A phosphorus-for-selenium substitution (6-fold site) in Ba3MgY3Se8 (space group #166) (substituted fraction x = 1/16) was studied in PBEsol, where its average DOS within approximately ±0.4 eV of the Fermi level equals 0.158 states/eV per atom.
MgSbSe2Br (space group #12) was studied in PBEsol, where its Debye temperature from elastic constants equals 224.3 K.
Within r2SCAN, the Pb6Se5(010) surface (space group #12) (19.0 Å slab) is found to have a specific surface energy of 0.35 J m-2.
the Y2PdAuAl4(010) surface (space group #38) (4.3 Å slab) was studied in HSE06, where its workfunction equals 3.90 eV.